1. Cu2 Ti1 in Cmcm: DFT-r2SCAN phonon free energy at 50 K 34 meV/atom, phonon free energy at 100 K 31 meV/atom, phonon free energy at 200 K 15 meV/atom, phonon free energy at 298 K -12 meV/atom, phonon free energy at 600 K -136 meV/atom, phonon free energy at 1000 K -360 meV/atom
2. praseodymium(III) bromide in P6₃/m: r²SCAN+rVV10 phonon free energy at 50 K 20 meV/atom, phonon free energy at 100 K 14 meV/atom, phonon free energy at 200 K -13 meV/atom, phonon free energy at 298 K -51 meV/atom, phonon free energy at 600 K -213 meV/atom, phonon free energy at 1000 K -487 meV/atom
3. Ga1 Mn2 V1 in Fm3̄m: DFT-r2SCAN phonon free energy at 50 K 34 meV/atom, phonon free energy at 100 K 32 meV/atom, phonon free energy at 200 K 16 meV/atom, phonon free energy at 298 K -10 meV/atom, phonon free energy at 600 K -133 meV/atom, phonon free energy at 1000 K -354 meV/atom
4. antifluorite Rb2Se in Fm-3m: r²SCAN+rVV10 phonon free energy at 50 K 12 meV/atom, phonon free energy at 100 K 3 meV/atom, phonon free energy at 200 K -33 meV/atom, phonon free energy at 298 K -80 meV/atom, phonon free energy at 600 K -271 meV/atom, phonon free energy at 1000 K -584 meV/atom
5. HfP2S6 in Fdd2: r²SCAN+rVV10 phonon free energy at 50 K 50 meV/atom, phonon free energy at 100 K 46 meV/atom, phonon free energy at 200 K 30 meV/atom, phonon free energy at 298 K 6 meV/atom, phonon free energy at 600 K -108 meV/atom, phonon free energy at 1000 K -317 meV/atom
6. Mg30NiVO32 in P4/mmm: r²SCAN+U phonon free energy at 50 K 74 meV/atom, phonon free energy at 100 K 74 meV/atom, phonon free energy at 200 K 69 meV/atom, phonon free energy at 298 K 59 meV/atom, phonon free energy at 600 K -9 meV/atom, phonon free energy at 1000 K -154 meV/atom
7. Cs2LiPuI6 in C2/m: r²SCAN+rVV10 phonon free energy at 50 K 10 meV/atom, phonon free energy at 100 K -2 meV/atom, phonon free energy at 200 K -43 meV/atom, phonon free energy at 298 K -96 meV/atom, phonon free energy at 600 K -303 meV/atom, phonon free energy at 1000 K -637 meV/atom
8. potassium tetrabromoaluminate in Pnna: r²SCAN+rVV10 phonon free energy at 50 K 24 meV/atom, phonon free energy at 100 K 16 meV/atom, phonon free energy at 200 K -14 meV/atom, phonon free energy at 298 K -55 meV/atom, phonon free energy at 600 K -222 meV/atom, phonon free energy at 1000 K -504 meV/atom
9. UBr2Cl2 in C2/m: r²SCAN+rVV10 phonon free energy at 50 K 22 meV/atom, phonon free energy at 100 K 15 meV/atom, phonon free energy at 200 K -13 meV/atom, phonon free energy at 298 K -53 meV/atom, phonon free energy at 600 K -217 meV/atom, phonon free energy at 1000 K -495 meV/atom
10. Cl1 F1 Na6 O8 S2 in Fm3̄m: DFT-r2SCAN phonon free energy at 50 K 71 meV/atom, phonon free energy at 100 K 69 meV/atom, phonon free energy at 200 K 57 meV/atom, phonon free energy at 298 K 38 meV/atom, phonon free energy at 600 K -57 meV/atom, phonon free energy at 1000 K -237 meV/atom
11. Y2Te3 in Fddd: r²SCAN+rVV10 phonon free energy at 50 K 20 meV/atom, phonon free energy at 100 K 13 meV/atom, phonon free energy at 200 K -14 meV/atom, phonon free energy at 298 K -53 meV/atom, phonon free energy at 600 K -217 meV/atom, phonon free energy at 1000 K -495 meV/atom
12. TbMn2Si2 in I4/mmm: DFT-r2SCAN phonon free energy at 50 K 41 meV/atom, phonon free energy at 100 K 38 meV/atom, phonon free energy at 200 K 24 meV/atom, phonon free energy at 298 K 0.0 meV/atom, phonon free energy at 600 K -114 meV/atom, phonon free energy at 1000 K -325 meV/atom
13. rhodium metal in Fm3̄m: DFT-r2SCAN phonon free energy at 50 K 32 meV/atom, phonon free energy at 100 K 29 meV/atom, phonon free energy at 200 K 13 meV/atom, phonon free energy at 298 K -15 meV/atom, phonon free energy at 600 K -142 meV/atom, phonon free energy at 1000 K -370 meV/atom
14. MnP-type iron arsenide: DFT-r2SCAN phonon free energy at 50 K 37 meV/atom, phonon free energy at 100 K 35 meV/atom, phonon free energy at 200 K 21 meV/atom, phonon free energy at 298 K -3 meV/atom, phonon free energy at 600 K -119 meV/atom, phonon free energy at 1000 K -332 meV/atom
15. Se4 V1 Y1 in P1̄: r²SCAN+rVV10 phonon free energy at 50 K 29 meV/atom, phonon free energy at 100 K 24 meV/atom, phonon free energy at 200 K 0.0 meV/atom, phonon free energy at 298 K -33 meV/atom, phonon free energy at 600 K -180 meV/atom, phonon free energy at 1000 K -434 meV/atom
16. trirutile magnesium bismuthate: DFT-r2SCAN phonon free energy at 50 K 64 meV/atom, phonon free energy at 100 K 62 meV/atom, phonon free energy at 200 K 53 meV/atom, phonon free energy at 298 K 36 meV/atom, phonon free energy at 600 K -53 meV/atom, phonon free energy at 1000 K -226 meV/atom